Computed values

ScInAl [P-6m2] by DFT (r2SCAN) => real part of the dielectric function at 633 nm 1.5, ε_2 at 633 nm 18
hexagonal Mg4Cu3 [P6/mmm, #191] by DFT (r2SCAN) => real part of the dielectric function at 633 nm -28, ε_2 at 633 nm 12
tetragonal Ba2PtGa7 [P-4m2, #115] by DFT (r2SCAN) => real part of the dielectric function at 633 nm -5.5, ε_2 at 633 nm 24
trigonal ScPd2InGa2 [P-3m1, #164] by DFT (r2SCAN) => real part of the dielectric function at 633 nm -9.3, ε_2 at 633 nm 14
triclinic In3Ga2Sn3 [P-1, #2] by DFT (r2SCAN) => real part of the dielectric function at 633 nm -35, ε_2 at 633 nm 30
Ba2Zn3InGa4 [P-4m2] by DFT (r2SCAN) => real part of the dielectric function at 633 nm 0.69, ε_2 at 633 nm 20
HfZrMoNi [F-43m] by DFT (r2SCAN) => real part of the dielectric function at 633 nm -4.7, ε_2 at 633 nm 20
orthorhombic Ti3Ni2Si3 [Cmcm, #63] by DFT (r2SCAN) => real part of the dielectric function at 633 nm 2.8, ε_2 at 633 nm 19
hexagonal Hf3RhIr2Al3 [P-62m, #189] by DFT (r2SCAN) => real part of the dielectric function at 633 nm 10, ε_2 at 633 nm 20
In3SbTe2 [I4/mmm] by r²SCAN+rVV10 => real part of the dielectric function at 633 nm 11, ε_2 at 633 nm 22
orthorhombic Ta2Ni [Fmmm, #69] by DFT (r2SCAN) => real part of the dielectric function at 633 nm -9.1, ε_2 at 633 nm 24
orthorhombic Sr3Ag4Ge4 [Immm, #71] by DFT (r2SCAN) => real part of the dielectric function at 633 nm 0.08, ε_2 at 633 nm 9.0
orthorhombic Pd4Au3In4 [Immm, #71] by DFT (r2SCAN) => real part of the dielectric function at 633 nm -11, ε_2 at 633 nm 14
trigonal TaNiP8 [P-31c, #163] by DFT (r2SCAN) => real part of the dielectric function at 633 nm 3.3, ε_2 at 633 nm 19
tetragonal ScTiCu4ZnAl [P4/mmm, #123] by DFT (r2SCAN) => real part of the dielectric function at 633 nm -1.1, ε_2 at 633 nm 12
Rh5IrAl6 [Cmmm] by DFT (r2SCAN) => real part of the dielectric function at 633 nm 0.99, ε_2 at 633 nm 14
tetragonal Zr5Ge2Sb [I4/mcm, #140] by DFT (r2SCAN) => real part of the dielectric function at 633 nm 4.4, ε_2 at 633 nm 16
Sr2NiIr3Ga4 [P-4m2] by DFT (r2SCAN) => real part of the dielectric function at 633 nm -6.4, ε_2 at 633 nm 21
Rh2CuAl3 [P4/mmm] by DFT (r2SCAN) => real part of the dielectric function at 633 nm -11, ε_2 at 633 nm 18
tetragonal La2PdAl7 [I41md, #109] by DFT (r2SCAN) => real part of the dielectric function at 633 nm -2.8, ε_2 at 633 nm 27
rhombohedral Ca2LaAg2Al7 [R-3m, #166] by DFT (r2SCAN) => real part of the dielectric function at 633 nm -3.9, ε_2 at 633 nm 22
BaMg2AuGa [I4mm] by DFT (r2SCAN) => real part of the dielectric function at 633 nm -10, ε_2 at 633 nm 19
monoclinic TiCu9 [C2/m, #12] by DFT (r2SCAN) => real part of the dielectric function at 633 nm -6.8, ε_2 at 633 nm 31
orthorhombic Sr5LaAg6 [Immm, #71] by DFT (r2SCAN) => real part of the dielectric function at 633 nm -1.9, ε_2 at 633 nm 7.7
orthorhombic La2PtAg3 [Pmm2, #25] by DFT (r2SCAN) => real part of the dielectric function at 633 nm -3.6, ε_2 at 633 nm 9.9
tetragonal La2Pd3ZnSn4 [P-4m2, #115] by DFT (r2SCAN) => real part of the dielectric function at 633 nm -2.2, ε_2 at 633 nm 17
hexagonal Ni6SnGe [P-6m2, #187] by DFT (r2SCAN) => real part of the dielectric function at 633 nm -5.8, ε_2 at 633 nm 19
monoclinic Sr2SnGe [P21/m, #11] by DFT (r2SCAN) => real part of the dielectric function at 633 nm 17, ε_2 at 633 nm 11
orthorhombic Sc3HfZr4 [Pmm2, #25] by DFT (r2SCAN) => real part of the dielectric function at 633 nm 2.0, ε_2 at 633 nm 23
orthorhombic Sc2Au [Pnma, #62] by DFT (r2SCAN) => real part of the dielectric function at 633 nm -1.4, ε_2 at 633 nm 17
tetragonal YPtIn6 [P4/mmm, #123] by DFT (r2SCAN) => real part of the dielectric function at 633 nm -3.4, ε_2 at 633 nm 32
rhombohedral BaIn2Sn9 [R-3m, #166] by DFT (r2SCAN) => real part of the dielectric function at 633 nm -18, ε_2 at 633 nm 26